Computed values

crystal & symmetry & case & theory & remark & result \\
\hline
Ti2InN & P63/mmc & +1.5% biaxial strain in the (0001) plane & PBEsol & - & density of states within about 0.2 eV of the Fermi energy 0.590 states/eV per atom; strain energy per atom 3.244 meV per atom; half-trace of the in-plane stress tensor (compression negative) 2.488 GPa \\
CuAgIr4 & Amm2, #38 & uniaxial strain ε = +2.4% along [010] & r2SCAN+SOC & - & density of states within about 0.2 eV of the Fermi energy 1.154 states/eV per atom \\
C2H6Hg & P21/c, #14 & - & r2SCAN+D3(BJ) & doubtful & harmonic average of the effective mass of holes over crystal directions 2.147 m0 \\
Mo3Ba6O14 & P3, #143 & - & SevenNet-l3i5 (machine-learned potential) & - & volume 19.1 Å3/atom \\
AlIrFe6 & R-3m, #166 & - & r2SCAN+rVV10 & - & net spin moment 2.13 μB per atom \\
GdNaS2 & R-3m & - & PBEsol & - & formation energy per atom -1.87 eV per atom \\
monoclinic CaGe2O5 & - & ε_biax = -1.2% in the (100) plane & PBEsol & - & harmonic average of the effective mass of holes over crystal directions 2.517 m0; strain energy per atom 3.625 meV per atom; half-trace of the in-plane stress tensor (compression negative) -3.963 GPa \\
Cu5AuP & P4/mmm, #123 & - & PET-OMat-S (machine-learned potential) & - & stiffness matrix element C44 33.54 GPa; isotropic Poisson ratio (VRH) 0.383; polycrystalline longitudinal sound velocity 4.203 km/s; isotropic aggregate VS 1.829 km/s; Debye temperature from elastic constants 257.8 K \\